Calculated properties

Pt₄GaSi (P4/mmm) by MACE-MPA-0 (machine-learned potential) => G_H 37.02 GPa, Young's modulus (Voigt–Reuss–Hill average) 103.7 GPa, stiffness matrix element C11 233.7 GPa, stiffness matrix element C12 152.0 GPa, stiffness matrix element C13 156.4 GPa, stiffness matrix element C33 186.4 GPa
ZrCuSiAs-type LaZnAsO by hybrid DFT (HSE06) => lowest optical phonon frequency at Γ (imaginary shown as negative) 57.50 cm-1
ordered BaAl₂Si₁.₅Sn₀.₅ (P4̄m2) by DFT-PBEsol => bulk modulus 60 GPa
ordered In₀.₅Al₀.₅P₀.₇₅As₀.₂₅ (Amm2) by HISS => calculated smallest direct gap 2.591 eV
Lu2RuNi3 (R-3m), -1.2% biaxial strain in the (10-10) plane by DFT (r2SCAN) => unit cell dimension c 12.53 Å, density ρ 11.71 g/cm3, ⟨d_NN⟩ 2.618 Å, distance from ruthenium to the closest atom in its first coordination shell 2.530 Å, longest Ru–neighbour distance in the first coordination sphere 2.535 Å, lattice strain Δd/d_0 of the (101̄0) planes 1.264 %
Sn₅GeSiC (Pm) by PET-OMAD-S (machine-learned potential) => bulk modulus 56 GPa
ordered In₀.₂₅Al₀.₇₅As (P4̄3m), -1.6% uniaxial strain along [001] by DFT (r2SCAN) => atomic volume 24.0 Å3/atom
NbNi₂ (P6/mmm) by DFT (r2SCAN) => electronic DOS in a window of about ±0.2 eV centered on the Fermi energy 1.269 states/eV per atom, mean Fermi velocity ⟨v_F⟩ 3.383 10⁵ m/s
AgCuAsO₄ (I4̄) by DFT-PBEsol => atomic volume 13.2 Å3/atom
BaZn2AlSi (Fmm2) by DFT-PBEsol => atomic volume 20.7 Å3/atom
Sr₂Ag₂AsPO₈ (Amm2), -1% uniaxial strain along [010] by DFT (r2SCAN) => atomic volume 14.6 Å3/atom
VNbAs2P2 (Cm), on the lattice of TaNbAs2P2 by hybrid DFT (HSE06) => calculated energy band gap 0.00 eV